Relaxed structures from a DFT study of Mn substituting for Al at the coincidence interface of Al3Sc(111) with Si-terminated 3C-SiC(111)

They can include metastable forms and reference structures, such as a clean host or a free molecule. Learned potentials proposed many of the starting structures, and made any amorphous part.

A periodic cell (Al71C52MnSc24Si52, net moment 3.8 μB), relaxed in r2SCAN with the first 42 atoms held:
200
Lattice="11.5584 0 0 -5.7792 10.0099 0 -5.7792 3.3366 24.418" pbc="T T T"
Si -1.353 5.386 20.948
Si -3.546 7.731 20.938
Si -0.467 8.432 20.938
Si -5.741 10.021 20.948
Si -2.613 10.748 20.938
Si 0.468 11.504 20.948
Si 0.934 3.042 20.951
Si 4.047 3.822 20.981
Si -4.425 4.646 20.951
Si 1.764 6.127 20.981
Si -6.657 6.952 20.981
Si 2.645 9.213 20.951
Si -7.988 12.307 20.989
C -3.136 5.917 21.523
C -0.034 6.62 21.521
C -5.331 8.262 21.521
C -2.209 8.97 21.458
C 0.899 9.693 21.523
C -4.389 11.3 21.523
C -1.26 12.028 21.521
C -0.912 3.6 21.637
C 2.263 4.311 21.634
C -6.189 5.163 21.634
C 3.079 7.427 21.634
C -7.508 10.533 21.637
C -9.764 12.778 21.637
Sc -5.177 3.928 23.545
Al -2.055 3.921 23.535
Sc 0.688 4.052 23.545
Al -0.542 6.639 23.52
Al -5.061 8.692 23.52
Sc -7.916 8.92 23.545
Al -6.658 11.362 23.535
Al -9.471 11.628 23.535
Al -1.023 11.58 23.52
Al 3.391 4.073 23.639
Al -6.547 6.259 23.639
Al -3.393 6.317 23.55
Al 2.309 6.569 23.639
Al 0.681 9.271 23.55
Al -3.914 11.323 23.55
Sc -2.209 8.97 23.655
Al -0.743 1.412 1.523
Al 2.146 1.408 1.462
Al 5.04 1.478 1.456
Al 7.856 1.462 1.523
Sc 0.728 3.878 1.467
Al -2.179 4 1.524
Al 3.624 3.958 1.523
Sc 6.51 4.04 1.467
Al -0.758 6.431 1.454
Al 2.1 6.417 1.524
Al -3.62 6.504 1.462
Al 4.989 6.507 1.524
Al -5.128 8.975 1.454
Sc -2.208 8.965 1.496
Al 0.627 8.973 1.462
Sc 3.477 8.966 1.465
Sc 3.584 2.276 3.833
Sc 9.351 2.285 3.82
Al 7.915 4.804 3.849
Sc 0.665 7.286 3.829
Sc 6.464 7.309 3.832
Al 0.691 2.27 3.851
Al 6.464 2.296 3.86
Al -0.755 4.779 3.859
Al 2.137 4.779 3.872
Al 5.02 4.803 3.871
Al -2.208 7.286 3.854
Al 3.558 7.289 3.872
Al -3.657 9.797 3.857
Al -0.759 9.796 3.854
Al 2.109 9.792 3.85
Al 5.006 9.79 3.859
Al -0.76 3.126 6.188
Al 2.132 3.119 6.232
Al 5.013 3.107 6.231
Al 7.896 3.109 6.188
Sc -2.226 5.634 6.24
Al 0.676 5.621 6.229
Al 6.449 5.612 6.222
Al -3.662 8.123 6.231
Al -0.767 8.11 6.215
Al 2.134 8.111 6.225
Al 5.025 8.12 6.233
Sc -5.076 10.626 6.239
Al -2.205 10.626 6.225
Sc 0.674 10.597 6.242
Al 3.581 10.611 6.189
Sc 3.571 5.617 6.274
Al 7.918 1.402 8.519
Al -0.727 1.463 8.518
Al -2.243 3.956 8.519
Sc -2.196 8.939 8.545
Al 5.025 1.401 8.632
Al 3.561 3.938 8.639
Sc 6.435 3.887 8.577
Sc 0.644 3.988 8.578
Al -3.696 6.446 8.644
Al 5.019 6.445 8.63
Al -0.795 6.452 8.628
Al 2.122 6.451 8.64
Sc 3.633 8.955 8.58
Al 2.148 1.46 8.68
Al 0.706 8.914 8.659
Al -5.041 8.989 8.681
Sc -2.192 2.267 10.714
Al 6.551 2.116 10.931
Al -0.922 4.784 10.944
Al -2.34 7.301 10.944
Al -6.398 9.911 10.927
Al 0.719 2.376 11.007
Al -3.753 4.691 10.989
Al 2.125 4.802 10.986
Al 4.973 4.763 10.968
Al 3.588 7.24 10.983
Sc -5.169 7.308 11.039
Al -0.755 9.678 10.975
Al 2.264 9.716 10.996
Mn -3.584 9.879 10.995
Sc 3.703 2.276 11.063
Sc 0.62 7.195 11.056
Si -2.211 2.307 13.403
Si 4.015 3.877 13.442
Si -4.394 4.628 13.445
Si -1.274 5.358 13.439
Si 1.822 6.136 13.442
Si 4.875 6.914 13.445
Si -3.473 7.664 13.42
Si -0.438 8.546 13.427
Si 2.651 9.267 13.45
Si -5.799 9.972 13.438
Si -2.737 10.734 13.395
Si 0.45 11.596 13.439
Si 0.88 3.029 13.453
C 4.412 2.05 13.992
C 0.037 6.703 13.994
C -5.302 8.17 14.009
C 7.559 2.839 14.095
C -0.859 3.587 14.104
C 2.234 4.349 14.062
C 5.352 5.133 14.064
C -3.047 5.89 14.069
C 3.118 7.442 14.066
C -2.211 8.979 14.059
C 0.883 9.799 14.075
C -7.554 10.499 14.094
C -4.473 11.251 14.087
Si 0.028 6.687 15.934
Si -5.31 8.181 15.939
Si -1.35 12.057 15.929
Si -3.992 2.817 15.965
Si -0.876 3.588 15.97
Si 2.229 4.36 15.963
Si 5.345 5.118 15.963
Si -3.077 5.885 15.959
Si 3.132 7.438 15.964
Si -2.211 8.977 15.95
Si 0.9 9.771 15.961
Si -7.542 10.513 15.965
Si -4.456 11.273 15.965
C -1.753 7.181 16.543
C -3.992 9.477 16.548
C -0.885 10.268 16.543
C 2.664 2.561 16.555
C 5.772 3.319 16.558
C -2.657 4.093 16.577
C 0.459 4.889 16.56
C 3.569 5.638 16.57
C -4.871 6.392 16.555
C 1.356 7.961 16.554
C -7.084 8.707 16.562
C 2.241 11.031 16.575
C -6.218 11.802 16.581
Si -1.767 7.177 18.441
Si -3.985 9.488 18.443
Si -0.876 10.255 18.441
Si 2.682 2.558 18.455
Si 5.784 3.31 18.456
Si -2.658 4.09 18.462
Si 0.448 4.882 18.457
Si 3.57 5.637 18.469
Si -4.878 6.405 18.456
Si 1.347 7.946 18.455
Si -7.081 8.718 18.457
Si 2.244 11.028 18.461
Si -6.216 11.803 18.464
C -3.552 7.687 19.034
C -0.425 8.452 19.033
C -2.65 10.779 19.034
C 0.892 3.09 19.064
C 4.016 3.843 19.081
C -4.445 4.589 19.064
C -1.339 5.373 19.053
C 1.794 6.146 19.08
C -6.658 6.919 19.08
C 2.703 9.229 19.063
C -5.761 10.019 19.054
C 0.473 11.526 19.053
C -7.989 12.31 19.091

A periodic cell (Al71C52MnSc24Si52, net moment 3.6 μB), relaxed in r2SCAN with the first 42 atoms held:
200
Lattice="11.5584 0 0 -5.7792 10.0099 0 -5.7792 3.3366 24.418" pbc="T T T"
Si -1.353 5.386 20.948
Si -3.546 7.731 20.938
Si -0.467 8.432 20.938
Si -5.741 10.021 20.948
Si -2.613 10.748 20.938
Si 0.468 11.504 20.948
Si 0.934 3.042 20.951
Si 4.047 3.822 20.981
Si -4.425 4.646 20.951
Si 1.764 6.127 20.981
Si -6.657 6.952 20.981
Si 2.645 9.213 20.951
Si -7.988 12.307 20.989
C -3.136 5.917 21.523
C -0.034 6.62 21.521
C -5.331 8.262 21.521
C -2.209 8.97 21.458
C 0.899 9.693 21.523
C -4.389 11.3 21.523
C -1.26 12.028 21.521
C -0.912 3.6 21.637
C 2.263 4.311 21.634
C -6.189 5.163 21.634
C 3.079 7.427 21.634
C -7.508 10.533 21.637
C -9.764 12.778 21.637
Sc -5.177 3.928 23.545
Al -2.055 3.921 23.535
Sc 0.688 4.052 23.545
Al -0.542 6.639 23.52
Al -5.061 8.692 23.52
Sc -7.916 8.92 23.545
Al -6.658 11.362 23.535
Al -9.471 11.628 23.535
Al -1.023 11.58 23.52
Al 3.391 4.073 23.639
Al -6.547 6.259 23.639
Al -3.393 6.317 23.55
Al 2.309 6.569 23.639
Al 0.681 9.271 23.55
Al -3.914 11.323 23.55
Sc -2.209 8.97 23.655
Al -0.743 1.413 1.526
Al 2.146 1.408 1.46
Al 5.039 1.479 1.454
Al 7.856 1.463 1.524
Sc 0.727 3.879 1.467
Al -2.181 4.003 1.527
Al 3.624 3.96 1.522
Sc 6.509 4.042 1.471
Al -0.758 6.433 1.453
Al 2.1 6.42 1.522
Al -3.621 6.506 1.463
Al 4.992 6.51 1.522
Al -5.128 8.975 1.454
Sc -2.208 8.966 1.495
Al 0.628 8.974 1.462
Sc 3.477 8.967 1.467
Al 0.689 2.27 3.85
Sc 3.582 2.277 3.828
Sc 9.348 2.288 3.823
Sc 0.668 7.288 3.829
Sc 6.464 7.308 3.838
Al 2.107 9.797 3.849
Al 6.462 2.295 3.859
Al -0.756 4.784 3.859
Al 2.132 4.779 3.861
Al 5.022 4.806 3.874
Al 7.911 4.809 3.857
Al -2.209 7.289 3.856
Al 3.56 7.292 3.87
Al -3.659 9.797 3.857
Al -0.761 9.797 3.855
Al 5.005 9.786 3.868
Al -0.76 3.133 6.188
Al 2.129 3.128 6.224
Al 5.009 3.112 6.232
Al 7.892 3.123 6.186
Sc -2.227 5.643 6.241
Al 0.671 5.631 6.231
Sc 3.547 5.609 6.231
Al -3.655 8.131 6.225
Al -0.771 8.119 6.222
Al 2.137 8.113 6.226
Sc -5.075 10.628 6.246
Al -2.203 10.625 6.222
Sc 0.675 10.604 6.243
Al 3.582 10.611 6.187
Al 6.419 5.643 6.292
Al 5.024 8.092 6.276
Al 7.912 1.405 8.52
Al -0.725 1.474 8.521
Al -2.239 3.976 8.518
Al 5.018 1.417 8.621
Al 2.151 1.492 8.643
Sc 6.46 3.855 8.583
Sc 0.647 4.002 8.576
Al 3.585 3.988 8.623
Al -0.805 6.461 8.626
Al 2.179 6.46 8.637
Al -5.099 8.929 8.637
Al 0.698 8.911 8.645
Sc -2.211 8.959 8.573
Sc 3.611 8.991 8.584
Mn 5.024 6.431 8.666
Al -3.751 6.457 8.66
Sc -2.207 2.288 10.706
Al 6.533 2.135 10.94
Al -0.922 4.797 10.939
Al 4.978 4.812 10.922
Al 3.631 7.246 10.923
Al -6.446 9.945 10.933
Sc 3.679 2.287 11.047
Al 0.677 2.428 10.997
Al -3.764 4.728 10.992
Al 2.131 4.825 10.978
Sc 0.617 7.203 11.045
Al -2.321 7.287 10.965
Al -0.708 9.699 10.964
Al 2.254 9.715 11.005
Al -3.601 9.906 10.962
Sc -5.127 7.425 11.139
Si -2.211 2.305 13.398
Si 0.889 3.031 13.446
Si 4.015 3.879 13.431
Si -4.396 4.63 13.449
Si -1.274 5.357 13.439
Si 1.817 6.138 13.437
Si 4.859 6.904 13.439
Si -3.456 7.654 13.434
Si -0.434 8.551 13.426
Si -5.811 9.971 13.437
Si -2.729 10.724 13.422
Si 0.456 11.596 13.437
Si 2.648 9.266 13.451
C 4.412 2.047 13.988
C 0.033 6.704 13.995
C -5.3 8.162 13.988
C 7.561 2.841 14.096
C -0.855 3.582 14.099
C 2.235 4.35 14.06
C 5.349 5.128 14.065
C -3.044 5.884 14.08
C 3.112 7.442 14.068
C -2.207 8.977 14.066
C 0.883 9.801 14.079
C -7.558 10.498 14.099
C -4.47 11.243 14.074
Si 0.028 6.688 15.935
Si -5.31 8.176 15.93
Si -1.35 12.057 15.931
Si -3.991 2.817 15.966
Si -0.874 3.586 15.967
Si 2.23 4.361 15.96
Si 5.343 5.115 15.962
Si -3.076 5.881 15.965
Si 3.13 7.437 15.963
Si -2.209 8.975 15.957
Si 0.9 9.771 15.963
Si -7.543 10.512 15.966
Si -4.455 11.27 15.961
C -1.753 7.18 16.547
C -3.993 9.473 16.544
C -0.886 10.268 16.546
C 2.663 2.56 16.552
C 5.772 3.317 16.558
C -2.654 4.091 16.578
C 0.459 4.889 16.558
C 3.568 5.637 16.57
C -4.872 6.39 16.553
C 1.355 7.961 16.555
C -7.082 8.705 16.557
C 2.241 11.031 16.576
C -6.216 11.8 16.577
Si -1.766 7.177 18.444
Si -3.987 9.486 18.442
Si -0.876 10.255 18.443
Si 2.681 2.557 18.454
Si 5.783 3.309 18.456
Si -2.657 4.088 18.463
Si 0.448 4.882 18.456
Si 3.57 5.636 18.468
Si -4.878 6.405 18.455
Si 1.347 7.945 18.456
Si -7.08 8.716 18.456
Si 2.245 11.027 18.462
Si -6.215 11.802 18.462
C -3.553 7.687 19.033
C -0.425 8.452 19.034
C -2.651 10.778 19.033
C 0.892 3.089 19.063
C 4.016 3.842 19.079
C -4.444 4.589 19.063
C -1.339 5.373 19.053
C 1.793 6.146 19.08
C -6.659 6.918 19.08
C 2.704 9.228 19.062
C -5.761 10.018 19.053
C 0.473 11.526 19.053
C -7.988 12.309 19.091

A periodic cell (Al71C52MnSc24Si52, net moment 3.9 μB), relaxed in r2SCAN with the first 42 atoms held:
200
Lattice="11.5584 0 0 -5.7792 10.0099 0 -5.7792 3.3366 24.418" pbc="T T T"
Si -1.353 5.386 20.948
Si -3.546 7.731 20.938
Si -0.467 8.432 20.938
Si -5.741 10.021 20.948
Si -2.613 10.748 20.938
Si 0.468 11.504 20.948
Si 0.934 3.042 20.951
Si 4.047 3.822 20.981
Si -4.425 4.646 20.951
Si 1.764 6.127 20.981
Si -6.657 6.952 20.981
Si 2.645 9.213 20.951
Si -7.988 12.307 20.989
C -3.136 5.917 21.523
C -0.034 6.62 21.521
C -5.331 8.262 21.521
C -2.209 8.97 21.458
C 0.899 9.693 21.523
C -4.389 11.3 21.523
C -1.26 12.028 21.521
C -0.912 3.6 21.637
C 2.263 4.311 21.634
C -6.189 5.163 21.634
C 3.079 7.427 21.634
C -7.508 10.533 21.637
C -9.764 12.778 21.637
Sc -5.177 3.928 23.545
Al -2.055 3.921 23.535
Sc 0.688 4.052 23.545
Al -0.542 6.639 23.52
Al -5.061 8.692 23.52
Sc -7.916 8.92 23.545
Al -6.658 11.362 23.535
Al -9.471 11.628 23.535
Al -1.023 11.58 23.52
Al 3.391 4.073 23.639
Al -6.547 6.259 23.639
Al -3.393 6.317 23.55
Al 2.309 6.569 23.639
Al 0.681 9.271 23.55
Al -3.914 11.323 23.55
Sc -2.209 8.97 23.655
Al -0.748 1.425 1.526
Al 2.141 1.42 1.465
Al 5.04 1.49 1.457
Al 7.856 1.475 1.525
Sc 0.723 3.889 1.47
Al -2.182 4.01 1.526
Al 3.62 3.971 1.525
Sc 6.507 4.051 1.468
Al -0.762 6.443 1.454
Al 2.097 6.429 1.522
Al -3.623 6.516 1.461
Al 4.988 6.52 1.522
Al -5.131 8.986 1.453
Sc -2.211 8.978 1.496
Al 0.625 8.987 1.461
Sc 3.475 8.978 1.467
Sc 3.58 2.299 3.831
Sc 9.346 2.314 3.832
Al 7.911 4.826 3.85
Al -2.212 7.315 3.849
Sc 0.661 7.307 3.828
Sc 6.459 7.329 3.831
Al 0.682 2.296 3.858
Al 6.463 2.324 3.869
Al -0.759 4.802 3.865
Al 2.135 4.802 3.868
Al 5.013 4.826 3.868
Al 3.553 7.309 3.87
Al -3.662 9.82 3.856
Al -0.762 9.82 3.852
Al 2.105 9.819 3.853
Al 5 9.814 3.863
Al 5.011 3.139 6.229
Al -0.793 3.174 6.244
Al 2.119 3.159 6.219
Al 7.909 3.161 6.241
Al 6.448 5.647 6.229
Sc -2.231 5.691 6.21
Al 0.667 5.653 6.232
Al -0.772 8.148 6.22
Al 2.129 8.145 6.219
Al -3.667 8.159 6.228
Al 5.015 8.156 6.227
Sc 0.671 10.631 6.243
Al 3.573 10.643 6.188
Sc -5.084 10.662 6.243
Al -2.208 10.654 6.222
Sc 3.566 5.649 6.269
Al -0.751 1.539 8.522
Al 7.918 1.481 8.519
Al 5.021 1.445 8.62
Al 2.143 1.512 8.641
Sc 6.387 3.936 8.589
Mn -2.26 4.014 8.562
Sc 0.687 4.032 8.588
Al 3.56 3.979 8.629
Al -3.687 6.46 8.642
Al -0.824 6.463 8.618
Al 2.119 6.502 8.628
Al 5.017 6.497 8.628
Al -5.083 9.014 8.618
Sc -2.215 8.986 8.571
Al 0.693 8.952 8.636
Sc 3.618 9.002 8.573
Sc -2.219 2.319 10.754
Al 6.518 2.158 10.939
Al -0.942 4.849 10.905
Al -6.456 9.969 10.931
Sc 3.668 2.31 11.032
Al 0.681 2.452 10.995
Al -3.782 4.76 10.971
Al 4.961 4.824 10.98
Al 2.138 4.868 10.972
Sc 0.627 7.247 11.028
Al -2.331 7.327 10.962
Al 3.589 7.303 10.963
Sc -5.153 7.43 11.044
Al -0.711 9.73 10.963
Al 2.237 9.765 10.992
Al -3.599 9.923 10.959
Si -2.206 2.28 13.43
Si 0.889 3.015 13.449
Si 4.016 3.86 13.434
Si -4.372 4.599 13.44
Si -1.275 5.334 13.43
Si 1.816 6.123 13.431
Si 4.882 6.888 13.429
Si -3.462 7.638 13.423
Si -0.436 8.534 13.421
Si 2.654 9.252 13.444
Si -5.808 9.961 13.437
Si -2.724 10.717 13.422
Si 0.457 11.582 13.441
C 4.418 2.034 13.999
C 0.033 6.686 13.992
C -5.297 8.154 13.989
C 7.566 2.818 14.107
C -0.852 3.567 14.105
C 2.236 4.336 14.06
C 5.363 5.111 14.053
C -3.041 5.869 14.074
C 3.122 7.424 14.054
C -2.208 8.965 14.061
C 0.887 9.783 14.075
C -7.554 10.48 14.105
C -4.467 11.231 14.077
Si 0.028 6.676 15.931
Si -5.307 8.169 15.931
Si -1.346 12.046 15.935
Si -3.989 2.803 15.973
Si -0.872 3.576 15.972
Si 2.232 4.35 15.959
Si 5.351 5.105 15.956
Si -3.073 5.872 15.96
Si 3.135 7.425 15.956
Si -2.208 8.965 15.954
Si 0.903 9.759 15.961
Si -7.541 10.499 15.972
Si -4.453 11.26 15.963
C -1.752 7.171 16.544
C 1.359 7.95 16.549
C -3.99 9.465 16.544
C -0.883 10.258 16.545
C 2.665 2.551 16.553
C 5.775 3.309 16.56
C -2.653 4.082 16.579
C 0.461 4.879 16.559
C 3.573 5.627 16.564
C -4.869 6.382 16.55
C -7.08 8.694 16.558
C 2.243 11.019 16.579
C -6.214 11.79 16.58
Si -1.765 7.171 18.442
Si -3.985 9.481 18.442
Si -0.874 10.248 18.443
Si 2.682 2.552 18.455
Si 5.785 3.304 18.457
Si -2.656 4.083 18.463
Si 0.45 4.877 18.457
Si 3.572 5.63 18.465
Si -4.877 6.4 18.454
Si 1.35 7.939 18.453
Si -7.079 8.709 18.456
Si 2.245 11.021 18.464
Si -6.214 11.796 18.464
C -3.551 7.682 19.033
C -0.423 8.447 19.032
C -2.65 10.773 19.033
C 0.893 3.085 19.063
C 4.017 3.838 19.079
C -4.443 4.585 19.063
C -1.338 5.369 19.053
C 1.796 6.141 19.078
C -6.657 6.913 19.079
C 2.705 9.222 19.062
C -5.761 10.013 19.053
C 0.474 11.521 19.053
C -7.988 12.304 19.091

A slab (Al71C52MnSc24Si52, net moment 3.1 μB), relaxed in r2SCAN with the first 42 atoms held:
200
Lattice="11.5584 0 0 -5.7792 10.0099 0 0 0 35.03" pbc="T T F"
Si 0.038 0.011 13.966
Si 3.166 0.738 13.956
Si 6.247 1.494 13.966
Si 9.35 2.297 14.007
Si 0.934 3.042 13.97
Si 4.047 3.822 13.999
Si 7.133 4.646 13.97
Si -1.353 5.386 13.966
Si 1.764 6.127 13.999
Si 4.901 6.952 13.999
Si -3.546 7.731 13.956
Si -0.467 8.432 13.956
Si 2.645 9.213 13.97
C 1.39 1.29 14.541
C 4.519 2.018 14.539
C -3.136 5.917 14.541
C -0.034 6.62 14.539
C 6.227 8.263 14.539
C -2.209 8.97 14.476
C 0.899 9.693 14.541
C 9.83 0.523 14.655
C 7.574 2.768 14.655
C -0.912 3.6 14.655
C 2.263 4.312 14.652
C 5.369 5.163 14.652
C 3.079 7.427 14.652
Al 4.756 1.57 16.538
Al -0.542 6.639 16.538
Al 6.497 8.692 16.538
Al 1.865 1.313 16.568
Al 10.68 1.352 16.554
Al 7.867 1.618 16.554
Al -2.055 3.921 16.554
Sc 6.381 3.928 16.563
Sc 0.688 4.052 16.563
Al -3.393 6.317 16.568
Sc 3.642 8.921 16.563
Al 0.681 9.271 16.568
Al 3.391 4.073 16.657
Al 5.011 6.259 16.657
Al 2.309 6.569 16.657
Sc -2.209 8.97 16.673
Si 3.124 0.758 6.498
Si 6.238 1.525 6.497
Si 9.356 2.296 6.505
Si 0.903 3.071 6.503
Si 4.009 3.841 6.501
Si 7.128 4.599 6.502
Si -1.32 5.377 6.502
Si 1.789 6.153 6.501
Si 4.908 6.91 6.5
Si -3.543 7.683 6.499
Si -0.434 8.456 6.501
Si 2.686 9.226 6.498
Si -5.762 9.995 6.501
C 9.798 0.501 7.077
C 1.346 1.277 7.076
C 4.457 2.045 7.072
C 7.576 2.803 7.077
C -0.875 3.586 7.081
C 2.233 4.359 7.08
C 5.352 5.114 7.079
C -3.101 5.888 7.077
C 0.011 6.665 7.079
C 3.132 7.429 7.076
C 6.238 8.199 7.076
C -2.212 8.973 7.071
C 0.904 9.736 7.072
Si 9.799 0.502 8.979
Si 1.347 1.278 8.979
Si 4.459 2.041 8.976
Si 7.573 2.804 8.979
Si -0.878 3.586 8.982
Si 2.235 4.358 8.983
Si 5.348 5.115 8.982
Si -3.103 5.889 8.979
Si 0.012 6.664 8.98
Si 3.133 7.429 8.98
Si 6.239 8.201 8.978
Si -2.21 8.972 8.972
Si 0.907 9.736 8.976
C 4.908 0.243 9.569
C 8.023 1.008 9.582
C -0.432 1.793 9.583
C 2.68 2.564 9.582
C 5.793 3.318 9.583
C 8.898 4.089 9.583
C 0.456 4.87 9.586
C 3.573 5.633 9.59
C 6.675 6.399 9.583
C -1.769 7.172 9.571
C 1.357 7.939 9.582
C 4.465 8.714 9.584
C -3.988 9.489 9.571
Si 4.91 0.235 11.464
Si 8.025 1.012 11.477
Si -0.434 1.792 11.477
Si 2.688 2.557 11.479
Si 5.795 3.31 11.479
Si 8.9 4.087 11.477
Si 0.447 4.87 11.481
Si 3.571 5.634 11.489
Si 6.677 6.408 11.48
Si -1.775 7.174 11.465
Si 1.348 7.937 11.479
Si 4.471 8.721 11.48
Si -3.982 9.493 11.465
C 0.017 0.01 12.07
C 3.135 0.768 12.054
C 6.256 1.513 12.07
C 9.35 2.297 12.102
C 0.894 3.084 12.084
C 4.023 3.842 12.098
C 7.117 4.591 12.084
C -1.341 5.368 12.07
C 1.794 6.138 12.099
C 4.897 6.921 12.099
C -3.556 7.69 12.055
C -0.425 8.444 12.054
C 2.701 9.226 12.084
Al 0.629 2.306 18.892
Sc 3.478 2.3 18.898
Al 6.432 2.309 18.889
Sc 9.351 2.298 18.927
Al 7.925 4.747 18.896
Al -0.737 4.821 18.887
Sc 6.507 7.218 18.895
Sc 0.731 7.384 18.899
Al 2.162 9.848 18.893
Al 5.024 9.772 18.886
Al 2.08 4.806 18.96
Al 5.036 4.754 18.96
Al -2.154 7.301 18.954
Al 3.601 7.34 18.96
Al -3.681 9.76 18.951
Al -0.784 9.853 18.952
Sc 0.668 0.624 21.25
Al 3.561 0.626 21.294
Sc 6.468 0.644 21.258
Al 9.354 0.625 21.284
Al -0.754 3.139 21.28
Al 2.109 3.135 21.282
Al 5.009 3.127 21.291
Al 7.901 3.129 21.288
Sc -2.194 5.624 21.252
Al 0.686 5.645 21.289
Sc 3.573 5.635 21.268
Al 6.471 5.612 21.281
Al -3.639 8.125 21.291
Al 5.035 8.124 21.283
Al -0.752 8.153 21.3
Al 2.141 8.154 21.284
Al -0.764 1.46 23.645
Al 2.129 1.459 23.644
Al 5.019 1.464 23.65
Al -2.204 3.965 23.641
Al 3.575 3.961 23.643
Al -3.645 6.468 23.648
Al -0.76 6.472 23.644
Al 2.13 6.474 23.649
Al 5.024 6.464 23.644
Al -5.09 8.971 23.646
Sc 3.593 8.962 23.624
Al 7.904 1.442 23.69
Sc 0.685 3.965 23.651
Sc 6.466 3.961 23.656
Sc -2.2 8.974 23.665
Al 0.704 8.995 23.696
Al 0.69 2.322 26.039
Sc 3.573 2.299 25.976
Sc 9.374 2.33 25.987
Al -0.739 4.789 26.037
Al 2.111 4.784 26.038
Al 5.048 4.784 26.048
Al 7.874 4.79 26.05
Sc 0.667 7.271 25.986
Sc 6.461 7.306 25.974
Al 3.55 7.369 26.043
Al 4.954 9.796 26.041
Al 6.482 2.29 26.061
Al -2.212 7.339 26.051
Al -3.622 9.79 26.051
Al -0.744 9.795 26.066
Mn 2.135 9.804 26.078
Sc 0.68 0.634 28.327
Sc -2.21 5.638 28.327
Sc 3.569 5.639 28.324
Sc 6.439 0.646 28.422
Al 9.346 0.598 28.436
Al 2.151 8.16 28.435
Al 3.556 0.601 28.488
Al 2.108 3.147 28.5
Al -0.736 3.153 28.492
Al 5.035 3.166 28.485
Al 7.871 3.159 28.499
Al 0.68 5.606 28.493
Al 6.456 5.62 28.498
Al -3.638 8.153 28.497
Al -0.798 8.158 28.499
Al 4.997 8.151 28.487
